Calculated properties

Compound & Symmetry & System & Functional & Remark & Result \\
\hline
breaking of the Ge-O bond in a cluster model of SiGe oxide, Ge(OH)3-OSiH3, on reaction with HF in the aqueous phase & - & extra explicit waters: 2, etchant: 1 M, mechanism: associative & ωB97M-V/SMD//B3LYP-D4 & this method missed its lab check & reactant complex (RC) electronic energy relative to infinitely separated reactants -36.4 kJ mol⁻¹; E_elec rel. to isolated reactants (TS1, Ge-F formation/H transfer) -24.5 kJ mol⁻¹; electronic energy of the first intermediate (adduct) relative to the separated reactants -42.2 kJ mol⁻¹; second-step (H transfer) transition-state electronic energy relative to the reactants at infinite separation -41.9 kJ mol⁻¹; electronic energy ΔE of intermediate 2 (adduct) referenced to the free reactants -47.5 kJ mol⁻¹; TS3 electronic energy (Ge-O bond breaks, vs. free reactants) -33.2 kJ mol⁻¹ \\
diffusion of the interstitial C in bulk NiAl & - & - & GGA-PBEsol & the same calculation in r2SCAN missed its lab check & Em 0.42 eV \\
cubic diamond (C) & - & Cd on a lattice site, charge 0, spin 1, about C3v symmetry, nucleus: C with 4 C at 1.51 to 1.55 Å, 2.28 Å from the atom with the most spin, mean of 3 alike & DD-PBE0 on HSE06 geometries & - & ¹³C Fermi contact term a 12.2 MHz; b(¹³C) (where A∥ = a + 2b) 1.93 MHz; spin density integrated over the atom's Voronoi cell 0.028 electrons \\
rhombohedral AlLaO3 & R-3c & Zn on the Al site, charge -1, atom: Al with 6 O at 1.83 to 1.92 Å, 3.8 Å from the defect & r2SCAN meta-GGA & - & Al Bader charge q (ground state) 2.52 e; Δq_Bader(Al) relative to the pristine bulk 0.00 e \\
GaP & - & complex formed by S on the P site and N on the P site, charge 0, spin 1/2, about Cs symmetry, nucleus: P with 4 Ga at 2.35 to 2.43 Å, 2.43 Å from the atom with the most spin, mean of 2 alike & r2SCAN on HSE06 geometries & this charge is never the stable one; the isotropic part lacks core polarization & A_iso(³¹P) 102 MHz; dipolar ³¹P hyperfine coupling T (A∥ = A_iso + 2T) 10.8 MHz \\
bare θ-TaN(0001), ending in Ta & - & surface Ta atom (bonded to 3 N, and to Cl and Hf of the adsorbate; level with the adsorbate-free surface's top heavy atom; one of 2 alike) beside reacted HfCl4 (split into Cl2Hf (on Ta) and 2 × Cl (on Ta)), coverage 1.12 × 10¹⁴ cm⁻² & RPBE ΔSCF on r2SCAN+rVV10 geometries & its lab check passed, but had no case like this; the surface is metastable, as it has a lower form; other products may be lower & Ta 4f7/2 binding energy shift relative to the substrate peak -0.96 eV \\
amorphous indium gallium zinc oxide with an atomic ratio of In:Ga:Zn = 3:2:1 & - & O atom (bonded to 3 In and 1 Zn; to 3 In and 2 Zn without the defect; 2.22 Å from the defect) at an O vacancy holding one H (charge -1; as H on metal; the missing O was bonded to 2 In, 1 Ga and 1 Zn; nearest metals Ga at 1.9 Å, Zn at 2.1 Å, In at 2.2 Å, In at 2.4 Å and In at 3.6 Å) & LAK on r2SCAN geometries & such values missed their lab check; a learned potential made the glass; it may ionize in a larger cell; metals trap two of the electrons, and in HSE06 such forms are almost never as stable as charge +1 & ¹⁷O quadrupole coupling constant (C_Q) -3.07 MHz \\
CH3CH2CHC(ads) → CH3CHCHC(ads) + H(ads) on Al/Cu-terminated η2-CuAl(001) in the b < c < a axis setting & - & - & harmonic transition-state theory on rev-vdW-DF2 & this method missed its lab check on barriers & log10 of the rate constant of the forward reaction in s⁻¹ at 200 °C 2.9; log10 of the rate constant of the forward reaction in s⁻¹ at 300 °C 4.6; log10 of the rate constant of the forward reaction in s⁻¹ at 400 °C 5.8; log10 of the reverse rate coefficient in s⁻¹ per surface site at 300 °C, for unit coverages of the reacting species 5.0 \\
reaction cyclo[CCCCHCH]* → CCHCHCC* on Al-terminated D023-ZrAl3(110) & - & - & harmonic transition-state theory on optB88-vdW//rev-vdW-DF2 & the same calculation in rev-vdW-DF2 missed its lab check on barriers & log10 of the rate constant of the forward reaction in s⁻¹ at 200 °C 4.4; log10 of the rate constant of the forward reaction in s⁻¹ at 300 °C 5.9; log10 of the rate constant of the forward reaction in s⁻¹ at 400 °C 7.0; base-10 logarithm of the reverse reaction rate constant in s⁻¹ at 300 °C 6.6 \\
monoclinic O2Zr & - & complex formed by Ta on the Zr site and Al on the Zr site, lowest-energy configuration for each charge state & HSE06 hybrid DFT & not checked against measurements & formation energy change ΔE_form of the defect in charge state 0 for a -1.5% hydrostatic change in cell volume -168 meV; formation energy change ΔE_form of the defect in charge state 0 for a +1.5% hydrostatic change in cell volume 169 meV; formation enthalpy change of the defect in charge state 0 with -2% equibiaxial strain in the (001) plane -563 meV; formation enthalpy change of the defect in charge state 0 with +2% equibiaxial strain in the (001) plane 441 meV; change in defect formation energy at -1% strain under uniaxial stress along [100], charge state 0 -58 meV; change in defect formation energy at +1% strain under uniaxial stress along [100], charge state 0 64 meV \\
H-Ge(100) surface (2×1, 1 H on each dimer atom) & - & etch step (*Ge)2(*GeH)GeBr + HF(g) → (*Ge)2GeBrF + *GeH2 (HF breaking the Ge-Ge dimer bond), in-plane cell area of 1.28 nm² & r2SCAN+rVV10 & not checked against measurements & pre-reaction adsorption energy (negative = favorable) -0.37 eV; relative energy of the product (separated reactants = 0) -0.39 eV \\
pristine W(110) & - & band of the antisymmetric Ru-C stretch of CH2 bonded to C and Ru (mixed with the skeletal bend at C bonded to three C and Ru; torsion of CH3 bonded to C; 2 modes per cell) at the reacting site after the step Ru(dmbd)(CO)3 → Ru(dmbd)(CO)2* + CO* (dmbd = 2,3-dimethylbutadiene), simulation cell of 1.1 nm² & GGA-PBEsol & such values missed their lab check in r2SCAN+rVV10; the product may have lower forms & ω_harm (intensity-weighted mean) 328 cm^-1 \\